Computed values

scalar-relativistic r2SCAN predicts that an isolated pair of neutral Lu and Re atoms (lowest electronic state found, spin-unrestricted) has a ⟨S²⟩ at 0.4 Å of 2.01, a ⟨S²⟩ at 0.45 Å of 2.01, a ⟨S²⟩ at 0.5 Å of 1.01, a ⟨S²⟩ at 0.6 Å of 0.00, a ⟨S²⟩ at 0.7 Å of 0.00 and a ⟨S²⟩ at 0.8 Å of 0.00.